First-principles data

formula  space group  method  remark  calculated onset above band gap [eV]  onset of direct absorption at 10 per μm [eV]  direct absorption at 589 nm [per μm]  efficiency of an ideal solar cell 0.5 μm thick by direct absorption [%]
monoclinic TlKS  No. 11  r2SCAN+rVV10 shifted to the HSE06 gap  -  0.26  3.05  0.00  11.6
tetragonal HgTl₂SiS₄  No. 121  r2SCAN+rVV10 shifted to the HSE06 gap  -  0.74  2.62  0.049  9.9
tetragonal Np₂O₂IBr  No. 99  r2SCAN+rVV10 shifted to the HSE06 gap  -  0.44  2.97  0.00  6.7
monoclinic BiSrO₃  No. 12  r2SCAN shifted to the HSE06 gap  -  0.86  1.98  26  11.3
orthorhombic InNd₃S₆  No. 58  r2SCAN shifted to the HSE06 gap  4f levels left out  0.57  3.30  0.41  14.3
Ce3PuN6  P-1  r2SCAN shifted to the HSE06 gap  -  0.18  2.58  3.6  20.8
trigonal Zn₂MgAs₂  No. 164  r2SCAN shifted to the HSE06 gap  -  1.14  2.33  2.6  6.8
RbKAu4As2  I-4  r2SCAN+rVV10 shifted to the HSE06 gap  -  0.32  1.53  52  23.8